DFT results

compound  symmetry  case  method  remark  length of the most stretched La–O bond at 22.5% tensile strain [Å]  length of the most stretched La–O bond at 25% tensile strain [Å]  length of the most stretched La–O bond at 27.5% tensile strain [Å]
lanthanum oxide (La2O3)  No. 164  A-type structure, pulled in tension along [2-1-10], other stress components fully relaxed  r²SCAN  past the first instability in r2SCAN  3.174  3.201  3.181